When the (110) surface of ScTaGaAl (Pmm2) (9.4 Å film) is calculated with GGA-PBEsol, the surface energy γ is 1.58 J/m2. We ran SevenNet-0+D3(BJ) (machine-learned potential) on the ordered Cd$_{0.5}$Zn$_{0.5}$Se (11$\bar{2}$0) surface (P3m1, #156) (8.3 Å thick layer) and found that its surface energy γ is 0.43 J/m2. When the In$_{3}$AsSb$_{2}$ (100) surface (I$\bar{4}$m2, #119) (6.8 Å thick layer) is calculated with LAK (remark: doubtful: it includes the strain energy of another functional's geometry), the surface energy γ is 0.48 J/m2. When the GeSb$_{2}$Se$_{4}$ (10$\bar{1}$1) surface (R$\bar{3}$m, #166) (3.5 Å thick layer) is calculated with LDA, the surface energy γ is 0.47 J/m2. We ran GGA-PBEsol on the (110) surface of MoCoSi (F-43m) (5.8 Å film) and found that its surface energy γ is 2.28 J/m2. When the (001) surface of FeGa3 (P42/mnm) (16.2 Å film) is calculated with SCAN (remark: doubtful: it includes the strain energy of another functional's geometry), the surface energy γ is 1.74 J/m2. We ran PW91 on the CuZnS$_{2}$ (010) surface (Pmc2$_{1}$, #26) (19.5 Å thick layer) (remark: doubtful: it includes the strain energy of another functional's geometry) and found that its surface energy γ is 0.41 J/m2. We ran GGA-PBE on the (10-11) surface of Sn4As3 (R-3m) (3.6 Å film) and found that its surface energy γ is 0.48 J/m2. We ran LDA on the YGaAl$_{2}$N$_{4}$ (010) surface (C2/m, #12) (6.1 Å thick layer) (remark: doubtful: it includes the strain energy of another functional's geometry) and found that its surface energy γ is 2.08 J/m2. We ran PET-OMat-S (machine-learned potential) on the NbVN$_{2}$ (11$\bar{2}$0) surface (P$\bar{6}$m2, #187) (5.7 Å thick layer) and found that its surface energy γ is 2.11 J/m2. When the zinc-blende copper(I) chloride (110) surface (F$\bar{4}$3m, #216) (5.8 Å thick layer) is calculated with PET-MAD-S 1.6+D3(BJ) (machine-learned potential) (remark: doubtful: the cells may differ in a second way, such as a distortion that only some of them made, so their differences needn't come from the stated change), the surface energy γ is 0.16 J/m2. We ran LDA on the HfSnO$_{4}$ (100) surface (Cmmm, #65) (6.7 Å thick layer) and found that its surface energy γ is 1.09 J/m2. When the Ni$_{2}$In$_{3}$ (0001) surface (P$\bar{3}$m1, #164) (15.9 Å thick layer) is calculated with GGA-PBEsol, the surface energy γ is 1.22 J/m2. When the Mg$_{2}$Cd$_{2}$HgS$_{5}$ (11$\bar{2}$0) surface (R3m, #160) (4.1 Å thick layer) is calculated with PET-MAD-S 1.6 (machine-learned potential), the surface energy γ is 0.41 J/m2. When the rock-salt zirconium nitride (001) surface (11.4 Å thick layer) is calculated with GGA-PBEsol, the surface energy γ is 1.62 J/m2. When the AlCu (11$\bar{2}$0) surface (P$\bar{6}$m2, #187) (9.7 Å thick layer) is calculated with GGA-PBEsol, the surface energy γ is 1.30 J/m2.